DFT results

According to r²SCAN, hafnium cobalt silicide (HfCoSi₂) (space group Immm) has a mean Bader charge (Hf) of 1.49 e, a mean Bader charge (Co) of -0.59 e and a mean Bader charge (Si) of -0.45 e.